Computed values

| Formula | Case | Method | Remark | Result |
|---|---|---|---|---|
| pristine m-HfO2(-111) | ordered monolayer of the phosphonic acid C11H23O3P (R-PO(OH)2 → RPO3H* + H*, R = undec-10-enyl, H* on a surface anion), 2.29 × 10¹⁴ molecules/cm², 1 per cell | optB88-vdW on rev-vdW-DF2 geometries | this kind of calculation missed its lab check; such changes were mostly too negative; protons moved, so the layer isn't quite the equation's product | change in work function on coating (the step in the vacuum level, with no band bending) -1.12 eV |
| clean tungsten (110) surface | ordered monolayer of the thiol C7H8S (R-SH → RS* + ½ H2, R = benzyl), 3.54 × 10¹⁴ molecules/cm², 1 per cell | rev-vdW-DF2 | this kind of calculation missed its lab check; such changes were mostly too negative | change in work function on coating -1.66 eV |
| clean TiN(100) | ordered monolayer of the phosphonic acid C11H25O3P (R-PO(OH)2 → RPO3H* + ½ H2, R = undecyl), 3.2 × 10¹⁴ molecules/cm², 2 per cell | BEEF-vdW on rev-vdW-DF2 geometries | this kind of calculation missed its lab check; such changes were mostly too negative | change in work function on coating 0.43 eV |
| pristine m-WO3(001) | ordered monolayer of the thiol C6H5F9S (R-SH → RS* + H*, R = 1H,1H,2H,2H-perfluorohexyl, H* on a surface anion), 3.69 × 10¹⁴ molecules/cm², 2 per cell | BEEF-vdW on rev-vdW-DF2 geometries | this kind of calculation missed its lab check; such changes were mostly too negative; protons moved, so the layer isn't quite the equation's product | change in work function on coating (the step in the vacuum level, with no band bending) -0.53 eV |